Simulation summary

Formula & Case & Method & Length of the newly formed Ge–H bond in the product [Å] \\
\hline
Ge(111) surface with each topmost Ge atom bonded to one H atom & etch step (*Ge)SiHF2 + HF(g) → *GeH + SiHF3(g) (HF breaking the last Si-Ge back bond), 1.25 nm² cell & r²SCAN+rVV10 & 1.54 \\